Computed values

compound & symmetry & case & theory & remark & result \\
\hline
B1 ScSb & - & - & PBE+rVV10L & - & density of electronic states g(E) within roughly 0.2 eV on either side of the Fermi level 0.185 states/eV per atom; Fermi-surface average of v$_{F}$ 6.607 10⁵ m/s \\
CoPdSi$_{2}$ (001) surface & No. 4 & 9.2 Å thin film & DFT (PBEsol) & - & density of electronic states g(E) within roughly 0.2 eV on either side of the Fermi level 0.565 states/eV per atom \\
Ce3ZrO8 & Pm-3m & - & r2SCAN meta-GGA & - & E$_{f}$ -3.68 eV per atom \\
ordered W$_{0.25}$Mo$_{0.75}$SSe & No. 156 & neutral Se vacancy (site 1 of 4), supercell size: 36 atoms & GFN1-xTB (tight binding) & doubtful: it relaxed to a cell whose proportions differ from the given one's by over 8% & calculated width of the largest electronic gap close to E$_{F}$ 0.448 eV; calculated electronic gap between occupied and empty levels 0.448 eV \\
AlBAs$_{2}$ (11-20) surface & No. 160 & 16.7 Å thin film & SevenNet-l3i5 (machine-learned potential) & - & surface energy 0.36 J m-2 \\
CoCu (11-20) surface & No. 166 & 8.6 Å thin film & DFT-LDA & doubtful: it includes the strain energy of another functional's geometry & surface energy 2.58 J m-2 \\
WMnCo$_{2}$P$_{2}$ & No. 31 & - & DFT (PBE) & - & density of electronic states g(E) within roughly 0.4 eV on either side of the Fermi level 0.734 states/eV per atom; spin polarisation in the vicinity of the Fermi level 1.10 %; maximum site-projected spin moment 2.687 μB \\
Sn6TeSSe10 & - & two-dimensional (2D) nanosheet & HSE06@PBE & doubtful & ionization potential 6.31 eV \\